Simulation summary

1. reaction Sc(N(CH3)2)3* + H* → Sc(N(CH3)2)2* + HN(CH3)2* on Al/Sc-terminated Al3Sc(111): RPBE//rev-vdW-DF2 (remark: this method puts whole depositions too far uphill) ΔE$_{rxn}$ (species adsorbed separately) 0.05 eV
2. reaction CHOH* → CH* + OH* on Ir(111) precovered with 7.8 CH per nm², 1.03 nm² surface supercell: optB88-vdW//rev-vdW-DF2 (remark: not checked against measurements) ΔE$_{rxn}$ (species adsorbed separately) 0.05 eV
3. the reaction cyclo[CH(SiI)CHCHCHCH]* → cyclo[CH(Si)CHCHCHCH]* + I* on Si-terminated C54-TiSi2(111): r2SCAN+rVV10//rev-vdW-DF2 (remark: not checked against measurements) ΔE$_{rxn}$ (species adsorbed separately) -0.15 eV
4. cleavage of surface-bound AlH into adsorbed Al and H atoms on the Al-terminated (110) facet of Al$_{3}$Ti: optB88-vdW//rev-vdW-DF2 (remark: this method puts whole depositions too far uphill) ΔE$_{rxn}$ (species adsorbed separately) 0.07 eV
5. a-SiO$_{2}$ with a surface OH coverage of 4.1 per nm², reaction O-H* + Ru(tmm)(CO)3 → O-Ru(CO)3(tmm·H)* (Ru(tmm)(CO)3 = tricarbonyl(trimethylenemethane)ruthenium) at a full inhibitor layer of pivalic acid (bound by tBuCOOH + OH* → C5H9O2* + H2O; 2.8 per nm²), less one molecule per cell,, 1.45 nm² surface unit cell: ωB97M-V//r2SCAN+rVV10 (remark: not checked against measurements; one patch of a glass that a learned potential made; the slab has a lower form) reaction energy to the adsorbed products, relative to the separated reactants -0.68 eV
6. decomposition of surface-bound CF into carbon and F adatoms on Mo(110): RPBE//rev-vdW-DF2 (remark: not checked against measurements) ΔE$_{rxn}$ (species adsorbed separately) -1.19 eV
7. HCN dissociation to CH + N on Ru(0001) with 9.8 preadsorbed CH per nm², 1.02 nm² surface supercell: optB88-vdW//rev-vdW-DF2 (remark: not checked against measurements) ΔE$_{rxn}$ (species adsorbed separately) -0.59 eV
8. non-crystalline SiBCN with 8 atom % H (represented by Si$_{28}$B$_{24}$N$_{54}$C$_{8}$H$_{10}$), reaction B-N + HF → B-F + H-N of one molecule with one B-N bond, min. found across such bonds: r2SCAN on r2SCAN+rVV10 geometries (remark: the same calculation in r2SCAN+rVV10 missed its lab check on reaction energies; the glass is a bond-switching model; this glass's gap and easiest reactions may be those of defects; the attacked bond doesn't fully break) energy change on reaction, starting from the free gas and the gas-free glass (negative when favoured) -2.56 eV